DFT results

B2 C16 Ca1 (Cm), (001)-oriented surface by r2SCAN → specific surface energy 0.56 J/m^2
Cu1 O7 Pt2 Ti1 (P-1) by r2SCAN+U → Debye sound velocity 3.15 km s⁻¹, max. P-wave velocity VP over all directions 6.46 km s⁻¹, minimum acoustic velocity v_min over all propagation directions 2.16 km s⁻¹, longitudinal acoustic impedance of the polycrystalline aggregate 48.8 MRayl, amorphous limit of the lattice thermal conductivity at 300 K from the Cahill model 1.11 W/(m·K)
Cu4 Li1 Sn1 (F-43m) by r2SCAN → density 7.61 g/cm³, formation energy ΔEcp relative to the most competing phases 38 meV/atom, cohesive energy 3.50 eV/atom, D(EF) 0.47 per eV per atom
B4 Co6 Cu1 Ni1 (Pm), (011)-oriented surface by r2SCAN → specific surface energy 2.57 J/m^2
Ga3 Ru1 Sc4 (P4/mmm) by r2SCAN → density 5.62 g/cm³, formation energy ΔEcp relative to the most competing phases 11 meV/atom, cohesive energy 4.55 eV/atom, D(EF) 0.35 per eV per atom
Li2BaEr4Te6 (R3m) by r2SCAN → average volume per atom 28.8 Å^3/atom
CaSc2Se3 (Immm) by PBEsol → incompressibility 76 GPa
CdIn2TiO6 (R3) by r2SCAN → DOS effective mass of electrons mde 0.37 m₀, valence-band DOS effective mass 10.00 m₀, closest approach in energy of the next band to the lowest conduction band in the vicinity of the CBM 0.75 eV, lightest principal electron mass 0.32 m₀, heaviest principal electron mass 0.53 m₀, energy separation between the CBM and the opposite-spin conduction band edge 0.00 eV
CaPb5 (Cmmm), (111) surface by r2SCAN → workfunction 3.62 eV
Bi2 C1 Ca6 (Fm-3m), temperature: 300 by derived from AMSET without the carriers' screening of phonons (r2SCAN's bands fitted to HSE06's, with spin-orbit coupling), and from the phonons' Boltzmann equation (r2SCAN) → dimensionless figure of merit at 900 K, optimised over electron concentration, with the phonon thermal conductivity scaled from 300 K 1.08
Ba1 Hf2 Hg1 O12 Sr2 Zr2 (C2) by r2SCAN → rigidity modulus 88 GPa, E 225 GPa
Li2Ti2O3 (R-3m) by r2SCAN → total magnetic moment per atom 0.00 μB per atom
C12 Se2 Y3 (P-3m1) by rev-vdW-DF2 → average volume per atom 12.8 Å^3/atom
B4 Dy1 Fe1 (Cmmm), double counting: fixed, bands: r2scan, kelvin: 600, wavelength: 5000 by r2SCAN+DMFT at 600 K with a fixed double counting, paramagnetic, from the conductivity under 0.5 eV → DMFT plasma energy from the partial conductivity sum rule with a cutoff of 0.5 eV 3.40 eV
B4 Mo1 Ni2 Ta2 Tc1 (Pmm2) by r2SCAN → r2SCAN square-wire resistivity ρ (w = 8 nm, T = 300 K) 43.4 μΩ cm
Cu1 O8 Ta3 (P-62m) by r2SCANh → ΔEf -2.71 eV/atom